Calculated properties

PET-MAD-S 1.6 (machine-learned potential) gives Li3AgHg2Si2Se8 (P1, #1) a cell volume per atom of 25 Å³ per atom.

PBEsol+D3(BJ) predicts that Ba3STeSe (P2/m, #10) has a cell volume per atom of 35 Å³ per atom.

PET-OMAD-S (machine-learned potential) gives Zr8CN2 (C2/m) a cell volume per atom of 17 Å³ per atom.

PET-OMat-S (machine-learned potential) predicts that Fe5Co3PtNi (P4mm, #99) has a cell volume per atom of 12 Å³ per atom.

r²SCAN predicts that Au2GeSb (Pmmn, #59) has a cell volume per atom of 22 Å³ per atom.

r²SCAN predicts that ordered Mg0.5Zn0.5Ga2Se3Te (C2, #5) has a cell volume per atom of 27 Å³ per atom.

EAM (force field) predicts that Ti2PtAl3 (P63/mmc, #194) (remark: doubtful: it relaxed to a cell whose proportions differ from the given one's by over 8%) has a cell volume per atom of 17 Å³ per atom.

rVV10 gives Cu3Al2InSe6 (C2, #5) a cell volume per atom of 23 Å³ per atom.